DFT results

Formula; Space group; System; Theory; Remark; Result
Sr2IrCu3Ga4; P-4m2; Ir_i^× center, 30-atom simulation cell; r2SCAN; -; density of electronic states g(E) within roughly 0.4 eV on either side of the Fermi level 0.428 states/eV per atom
La2RuNi3Si4; P-4m2; Si_Ni^× center (4-fold site), 30-atom simulation cell; r2SCAN+SOC; -; density of electronic states g(E) within roughly 0.4 eV on either side of the Fermi level 0.485 states/eV per atom
Mn3Fe8Si5; Pm-3m; v_Si^× center (site 3 of 3), 32-atom simulation cell; r2SCAN+rVV10; doubtful; "density of electronic states g(E) within roughly 0.4 eV on either side of the Fermi level 0.517 states/eV per atom; spin polarisation in the vicinity of the Fermi level 81.11 %; total spin magnetic moment of the cell 14.02 μB; highest spin magnetic moment among all atomic sites 2.982 μB"
LiCu3MnS4; P-43m; neutral Li vacancy, 36-atom cell; PBEsol; -; "density of electronic states g(E) within roughly 0.4 eV on either side of the Fermi level 0.420 states/eV per atom; spin polarisation in the vicinity of the Fermi level 95.36 %; total spin magnetic moment of the cell 11 μB; highest spin magnetic moment among all atomic sites 2.589 μB"
B19 TiPt; Pmma; -; MS2; -; density of electronic states g(E) within roughly 0.4 eV on either side of the Fermi level 0.925 states/eV per atom
ScAuGa; P63/mmc; Ga_Sc^× center, 36-atom simulation cell; r2SCAN+D3(BJ)-ATM; -; density of electronic states g(E) within roughly 0.4 eV on either side of the Fermi level 0.476 states/eV per atom
LaPd5Al2; I4/mmm; v_La^× center, 32-atom simulation cell; r2SCAN+D3(BJ)-ATM+SOC; -; density of electronic states g(E) within roughly 0.4 eV on either side of the Fermi level 0.330 states/eV per atom
Nb2Rh9Zn; P4/mmm; Ti substituting for Nb, 12.5% Ti; r2SCAN; -; density of electronic states g(E) within roughly 0.4 eV on either side of the Fermi level 0.803 states/eV per atom
Ti2Ir2Co2ZnIn; P-4m2; -; optB88-vdW; -; "density of electronic states g(E) within roughly 0.4 eV on either side of the Fermi level 0.515 states/eV per atom; spin polarisation in the vicinity of the Fermi level 29.38 %; highest spin magnetic moment among all atomic sites 0.555 μB"
MnAuSe4; P2/m; Cd_Mn center, doped with 25% cadmium; PBEsol; -; "density of electronic states g(E) within roughly 0.4 eV on either side of the Fermi level 0.412 states/eV per atom; spin polarisation in the vicinity of the Fermi level -30.39 %; total spin magnetic moment of the cell 6.663 μB; highest spin magnetic moment among all atomic sites 2.408 μB"
MoPd12Au3; P4/mmm; Au_Pd^× center (site 4 of 5), 32-atom simulation cell; PBEsol; -; density of electronic states g(E) within roughly 0.4 eV on either side of the Fermi level 1.059 states/eV per atom
RhPd2Cu5; I4/mmm; v_Pd^× center, 32-atom simulation cell; r2SCAN; -; density of electronic states g(E) within roughly 0.4 eV on either side of the Fermi level 0.863 states/eV per atom
Nb3Au2; I4/mmm; Ru_Au center, 1 in every 10 substituted; rev-vdW-DF2; -; density of electronic states g(E) within roughly 0.4 eV on either side of the Fermi level 0.723 states/eV per atom
WTi7Si5Ge3; Pm; neutral Ti vacancy (site 3 of 7), 32-atom cell; r2SCAN-L; -; density of electronic states g(E) within roughly 0.4 eV on either side of the Fermi level 0.606 states/eV per atom
YMnC2; P63/mmc; -; r2SCAN+rVV10; -; "density of electronic states g(E) within roughly 0.4 eV on either side of the Fermi level 0.332 states/eV per atom; spin polarisation in the vicinity of the Fermi level 10.14 %; highest spin magnetic moment among all atomic sites 2.935 μB"
Sr2Au6Ge3; P31m; v_Au^× center (10-fold site), 33-atom simulation cell; r2SCAN; -; density of electronic states g(E) within roughly 0.4 eV on either side of the Fermi level 0.391 states/eV per atom
Ta6V2Pd; Immm; -; vdW-DF2; -; density of electronic states g(E) within roughly 0.4 eV on either side of the Fermi level 1.001 states/eV per atom
RuNi; P3m1; Cu_Ni center (site 3 of 4), doped with 6.25% copper; HSE12; -; density of electronic states g(E) within roughly 0.4 eV on either side of the Fermi level 0.598 states/eV per atom
LaCu7O12; Im-3; La_Cu^× center (4-fold site), 40-atom simulation cell; HISS; -; density of electronic states g(E) within roughly 0.4 eV on either side of the Fermi level 0.199 states/eV per atom
B1 ZrC; -; Ge_C center, 1 in every 16 substituted; r2SCAN; -; density of electronic states g(E) within roughly 0.4 eV on either side of the Fermi level 0.149 states/eV per atom
SrRh6As4; P-6m2; Ge_As center (9-fold site), 1 in every 12 substituted; PBEsol; -; density of electronic states g(E) within roughly 0.4 eV on either side of the Fermi level 0.466 states/eV per atom
AgAl5; P3m1; -; PBEsol; -; density of electronic states g(E) within roughly 0.4 eV on either side of the Fermi level 0.374 states/eV per atom
orthorhombic RuB2; -; Nb_Ru center, 1 in every 8 substituted; r2SCAN-L; -; density of electronic states g(E) within roughly 0.4 eV on either side of the Fermi level 0.219 states/eV per atom
NbW2SnS8; P3m1; Bi substituting for W (site 2 of 2), 1 in 6; rVV10; -; density of electronic states g(E) within roughly 0.4 eV on either side of the Fermi level 0.364 states/eV per atom
Rh3Al; I4/mmm; -; r2SCAN; -; density of electronic states g(E) within roughly 0.4 eV on either side of the Fermi level 0.819 states/eV per atom
TiWB2; Amm2; neutral W vacancy, 28-atom cell; HSE06; -; density of electronic states g(E) within roughly 0.4 eV on either side of the Fermi level 0.218 states/eV per atom
Ba2Mg2Ga; P-1; -; PBEsol; -; density of electronic states g(E) within roughly 0.4 eV on either side of the Fermi level 0.713 states/eV per atom
IrSn; P-3m1; Si_Sn center, 1 in every 18 substituted; PBEsol; -; density of electronic states g(E) within roughly 0.4 eV on either side of the Fermi level 0.403 states/eV per atom
Pd7Sn; Fm-3m; As substituting for Sn, 1 in 4; r2SCAN; -; density of electronic states g(E) within roughly 0.4 eV on either side of the Fermi level 1.096 states/eV per atom
AlB2-type ScB2; -; Pb_Sc center, doped with 6.25% lead; r2SCAN; -; density of electronic states g(E) within roughly 0.4 eV on either side of the Fermi level 0.265 states/eV per atom
Zr2Ti3NbN6; P3m1; Nb_Ti^× center (site 3 of 3), 48-atom simulation cell; HSE06; doubtful: the cells may differ in a second way, such as a distortion that only some of them made, so their differences needn't come from the stated change; density of electronic states g(E) within roughly 0.4 eV on either side of the Fermi level 0.304 states/eV per atom
Zr2Rh3Si; R-3m; In_Si center, 1 in every 4 substituted; r2SCAN+SOC; -; density of electronic states g(E) within roughly 0.4 eV on either side of the Fermi level 0.621 states/eV per atom